crystal	space group	functional	result
InCd	R$\bar{3}$m	r2SCAN+rVV10	ω$_{p}$ (E ∥ a) 9.70 eV; Drude plasma frequency for E ∥ b 9.70 eV; Drude plasma frequency for E ∥ c 7.65 eV; ω$_{p}$ (maximum over directions) 9.70 eV
In$_{2}$Au$_{3}$Tb	P6$_{3}$/mmc	PBEsol	modulus of rigidity (G) 32 GPa; Young's modulus E 86 GPa